| formula | space group | case | functional | result |
|---|---|---|---|---|
| MgMnCo2 | R-3m | - | PET-OMat-S (machine-learned potential) | elastic-constant Debye temperature T_D 417.1 K |
| KH2PO3Te | Cm | - | DFT (PBEsol) | elastic-constant Debye temperature T_D 267.4 K |
| Ga5N2P2As | Imm2 | - | MACE-MPA-0 (machine-learned potential) | elastic-constant Debye temperature T_D 369.4 K |
| monoclinic La4GeAsTe2 | P2/m, monoclinic | - | hybrid DFT (HSE06) | elastic-constant Debye temperature T_D 251.1 K |
| Cu2PbSeS2 | Cc | - | DFT (r2SCAN) | elastic-constant Debye temperature T_D 212.3 K |
| NbZr2C2 | Immm | - | hybrid DFT (HSE06) | elastic-constant Debye temperature T_D 537.5 K |
| monoclinic lithium orthoniobate | P2/c, monoclinic | - | DFT (PBEsol) | elastic-constant Debye temperature T_D 604.6 K |
| monoclinic Cs2H2Te | C2/c, monoclinic | - | DFT (PBEsol) | elastic-constant Debye temperature T_D 100.2 K |
| hexagonal ordered GaSb0.25P0.75 | P6_3mc, hexagonal | - | DFT (PBEsol) | elastic-constant Debye temperature T_D 367.0 K |
| D022 zirconium trialuminide | - | - | DFT (PBEsol) | elastic-constant Debye temperature T_D 582.6 K |
| TaFeNi2 | I4/mmm | - | EAM (force field) | elastic-constant Debye temperature T_D 359.9 K |
| tetragonal PbLiSeF | P4/nmm, tetragonal | - | DFT-LDA | elastic-constant Debye temperature T_D 250.6 K |
| orthorhombic Mg5Cd | Amm2, orthorhombic | at the lattice parameters of Mg5In | DFT (r2SCAN) | elastic-constant Debye temperature T_D 314.8 K |
| Pb3BeSSe3 | Cm | - | DFT (PBEsol) | elastic-constant Debye temperature T_D 146.1 K; direction-averaged hole mass m_h (harmonic mean) 0.537 m₀ |
| monoclinic Nb8Ni3Pt | C2/m, monoclinic | - | DFT (r2SCAN) | elastic-constant Debye temperature T_D 350.0 K |
| orthorhombic HfZr2Pt4Ge2Si2 | Immm, orthorhombic | - | DFT (PBEsol) | elastic-constant Debye temperature T_D 342.9 K |